DFT results

HfZrO4 (Pc), Al on Zr's site, polar orthorhombic phase, Hf and Zr in alternate (001) planes, charge -1
functional: r2SCAN
remark: such values missed their lab check, which had only other elements
initial-state Zr 3d core-level shift ΔEB with respect to the perfect crystal for the atom at 3.8 Å from the defect centre: -0.43 eV
initial-state Hf 4f core-level shift ΔEB with respect to the perfect crystal for the atom at 4.2 Å from the defect centre: -0.35 eV

monoclinic ZrO2 (P21/c), F on O's site next to a vacancy of O, charge +1, on the O site with 4 Zr at 2.15 to 2.27 Å and the O site with 3 Zr at 2.05 to 2.16 Å
functional: r2SCAN
remark: such values missed their lab check, which had only other elements
initial-state Zr 3d core-level shift ΔEB with respect to the perfect crystal for the atom at 1.6 Å from the defect centre: 0.09 eV
initial-state Zr 3d core-level shift ΔEB with respect to the perfect crystal for the atom at 2.7 Å from the defect centre: 0.01 eV
initial-state Zr 3d core-level shift ΔEB with respect to the perfect crystal for the atom at 2.9 Å from the defect centre: 0.44 eV
initial-state Zr 3d core-level shift ΔEB with respect to the perfect crystal for the atom at 3.0 Å from the defect centre: -0.27 eV
initial-state Zr 3d core-level shift ΔEB with respect to the perfect crystal for the atom at 3.5 Å from the defect centre: -0.30 eV
initial-state Zr 3d core-level shift ΔEB with respect to the perfect crystal for the atom at 3.6 Å from the defect centre: 0.34 eV